DFT results

- a parallel bilayer of boron phosphide on WS2 in AbA Ca stacking, sites lettered from the bottom, anions in capitals, strained to a common lattice: optB86b-vdW (remark: not checked against measurements) valence band maximum with respect to the top-surface vacuum level -5.264 eV, conduction band minimum relative to the top vacuum level -4.328 eV
- 5L MoS2 (AbA BcB AbA BaB AbA), sites labeled bottom to top, uppercase for anions and lowercase for cations: r2SCAN+rVV10 (remark: not checked against measurements) Ev(Γ) vs. top-surface vacuum level -5.503 eV, contribution of layer 1 from the bottom to the valence band maximum 9 %, contribution of layer 2 from the bottom to the valence band maximum 39 %, contribution of layer 3 from the bottom to the valence band maximum 35 %, contribution of layer 4 from the bottom to the valence band maximum 15 %, contribution of layer 5 from the bottom to the valence band maximum 2 %
- 5-layer stack of WSe2 in AbA BcB CaC AcA CaC stacking, sites labeled bottom to top, uppercase for anions and lowercase for cations: rev-vdW-DF2 (remark: not checked against measurements) valence band maximum with respect to the top-surface vacuum level -5.104 eV, conduction band minimum relative to the top vacuum level -4.065 eV
- a parallel bilayer of PtS2 on H-MoTe2 in AbA CaB stacking, sites lettered from the bottom, anions in capitals, strained to a common lattice: HSE06 on r2SCAN+rVV10 geometries (remark: not checked against measurements) valence band maximum at the K point with respect to the top-surface vacuum level -5.325 eV, contribution of layer 1 from the bottom to the valence band maximum 99 %, contribution of layer 2 from the bottom to the valence band maximum 1 %, conduction band minimum at 0.70 of the way along Γ–K relative to the top vacuum level -4.366 eV, fraction of the CBM state localized on layer 1 from the bottom 5 %, fraction of the CBM state localized on layer 2 from the bottom 95 %
- SnS-type monolayer SnS, biaxial strain of -1%, optimized from a polar starting geometry: DFT (LDA) (remark: not checked against measurements; it has no polar well) valence band maximum with respect to the top-surface vacuum level -4.605 eV, conduction band minimum relative to the top vacuum level -3.523 eV
- a 5-layer stack of MoSe2 in AbA CaC AbA CaC AbA stacking, sites lettered from the bottom, anions in capitals: rev-vdW-DF2 (remark: not checked against measurements) valence band maximum with respect to the top-surface vacuum level -5.249 eV, conduction band minimum relative to the top vacuum level -4.339 eV
- an antiparallel bilayer of PtS2 on GaS in AbbA BaC stacking, sites lettered from the bottom, anions in capitals, strained to a common lattice: DFT (LDA) (remark: not checked against measurements) valence band maximum with respect to the top-surface vacuum level -6.142 eV, conduction band minimum relative to the top vacuum level -4.747 eV
- a stack of MoSe2, MoSe2 and WSe2 (bottom to top) in AbA CaC AbA stacking, sites lettered from the bottom, anions in capitals, strained to a common lattice: DFT (LDA) (remark: not checked against measurements) valence band maximum with respect to the top-surface vacuum level -5.205 eV, conduction band minimum relative to the top vacuum level -4.237 eV
- monolayer MoS2 on a polar monolayer of α-In2Se3-type Ga2S3, 2×2 on √3×√3 cells, rotated by 30°, the polar layer strained to fit, the polar layer's dipole away from MoS2, which lies on its sixfold side: r2SCAN+rVV10 (remark: not checked against measurements) valence band maximum relative to the vacuum above (at Γ in the supercell's folded zone) -6.140 eV, contribution of layer 1 from the bottom to the valence band maximum 6 %, contribution of layer 2 from the bottom to the valence band maximum 94 %, conduction-band minimum (CBM) at Γ in the folded zone, measured from the upper vacuum level -5.190 eV, fraction of the CBM state localized on layer 1 from the bottom 97 %, fraction of the CBM state localized on layer 2 from the bottom 3 %
- NbOI2-type monolayer NbOI2, structure relaxed starting from a polar configuration: DFT (r2SCAN) (remark: not checked against measurements) valence band maximum with respect to the top-surface vacuum level -5.522 eV, conduction band minimum relative to the top vacuum level -4.346 eV
- a 4-layer stack of H-MoTe2 in AbA BcB CaC AcA stacking, sites lettered from the bottom, anions in capitals: optB86b-vdW (remark: not checked against measurements) valence band maximum with respect to the top-surface vacuum level -4.976 eV, conduction band minimum relative to the top vacuum level -4.145 eV
- bilayer of MoSSe (Se-Mo-S from the bottom) on MoSSe (S-Mo-Se from the bottom) in AbA BaB stacking, sites labeled bottom to top, uppercase for anions and lowercase for cations: rev-vdW-DF2 (remark: not checked against measurements) valence band maximum with respect to the top-surface vacuum level -6.071 eV, conduction band minimum relative to the top vacuum level -4.820 eV
- 2L SnS2 with antiparallel AbC-AcB stacking order, 4 GPa out-of-plane compression, bottom-to-top site notation, anions capitalized: rev-vdW-DF2 (remark: not checked against measurements) valence band maximum with respect to the top-surface vacuum level -6.669 eV, conduction band minimum relative to the top vacuum level -5.500 eV
- a stack of α-In2Se3-type In2S3 (fourfold side up), α-In2Se3-type In2S3 (fourfold side up) and α-In2Se3-type In2S3 (fourfold side down) (bottom to top) in AcBbA BaCcB CaAbC stacking, sites lettered from the bottom, anions in capitals: rev-vdW-DF2 with spin-orbit coupling (remark: not checked against measurements; rough, as the gap is nearly or fully closed) valence band edge position EV relative to E_vac above the slab (at 0.29 of the path from Γ to M) -6.174 eV, contribution of layer 1 from the bottom to the valence band maximum 100 %, contribution of layer 2 from the bottom to the valence band maximum 0.00 %, contribution of layer 3 from the bottom to the valence band maximum 0.00 %, conduction band minimum at 0.07 of the way along Γ–K relative to the top vacuum level -6.208 eV, fraction of the CBM state localized on layer 1 from the bottom 90 %
- antiparallel two-layer stack with the lower GaSe layer on AbbA sites and the upper HfSe2 layer on CbA sites, stacking notation starts at the bottom, capitals mark anions, common in-plane lattice imposed on the layers: DFT (LDA) (remark: not checked against measurements) valence band maximum with respect to the top-surface vacuum level -5.647 eV, conduction band minimum relative to the top vacuum level -5.305 eV
- 3-layer stack of InSe in AbbA BccB CbbC stacking, sites labeled bottom to top, uppercase for anions and lowercase for cations: r2SCAN+rVV10 (remark: not checked against measurements) energy of the top of the valence band measured from the vacuum level on the upper side, at 0.15 of the distance from Γ to K -5.810 eV, contribution of layer 1 from the bottom to the valence band maximum 27 %, contribution of layer 2 from the bottom to the valence band maximum 49 %, contribution of layer 3 from the bottom to the valence band maximum 24 %, E_CBM(Γ) − E_vac (top side) -4.502 eV, fraction of the CBM state localized on layer 1 from the bottom 29 %